DFT-r2SCAN run on Ta5Ga2Sb (No. 69), 121Sb nuclear gamma resonance (NGR) spectrum finished: chemical isomer shift of antimony with respect to InSb = 3.00 mm/s, Sb quadrupole coupling constant = -5.59 mm/s, Vzz at the Sb nucleus = 12.7 ×10²¹ V/m², ηQ(Sb) = 0.44
r²SCAN+rVV10 run on AgMnSbCl6 (No. 163), 121Sb nuclear gamma resonance (NGR) spectrum finished: chemical isomer shift of antimony with respect to InSb = -10.74 mm/s, Sb quadrupole coupling constant = -0.72 mm/s, Vzz at the Sb nucleus = 1.64 ×10²¹ V/m², ηQ(Sb) = 0.00
DFT-r2SCAN run on YPd7Sb2 (I4/mmm), 121Sb Mössbauer spectrum finished: chemical isomer shift of antimony with respect to InSb = 1.43 mm/s, Sb quadrupole coupling constant = 1.90 mm/s, Vzz at the Sb nucleus = -4.34 ×10²¹ V/m², ηQ(Sb) = 0.00
DFT-r2SCAN run on MgRuRhSb (No. 216), 121Sb nuclear gamma resonance (NGR) spectrum finished: chemical isomer shift of antimony with respect to InSb = 3.86 mm/s, Sb quadrupole coupling constant = 0.00 mm/s
DFT-r2SCAN run on ZrSnSb (Fddd), 121Sb Mössbauer spectrum finished: chemical isomer shift of antimony with respect to InSb = -0.33 mm/s, Sb quadrupole coupling constant = 9.63 mm/s, Vzz at the Sb nucleus = -22.0 ×10²¹ V/m², ηQ(Sb) = 0.80
DFT-r2SCAN run on sodium tetrathioantimonate (No. 217), 121Sb nuclear gamma resonance (NGR) spectrum finished: chemical isomer shift of antimony with respect to InSb = 2.68 mm/s, Sb quadrupole coupling constant = 0.00 mm/s
DFT-r2SCAN run on Ti5GaSb3 (No. 193), 121Sb nuclear gamma resonance (NGR) spectrum finished: chemical isomer shift of antimony with respect to InSb = 1.88 mm/s, Sb quadrupole coupling constant = 3.50 mm/s, Vzz at the Sb nucleus = -7.99 ×10²¹ V/m², ηQ(Sb) = 0.62
r²SCAN+rVV10 run on LaPtSb (No. 194), 121Sb nuclear gamma resonance (NGR) spectrum finished: chemical isomer shift of antimony with respect to InSb = 2.03 mm/s, Sb quadrupole coupling constant = 6.36 mm/s, Vzz at the Sb nucleus = -14.5 ×10²¹ V/m², ηQ(Sb) = 0.00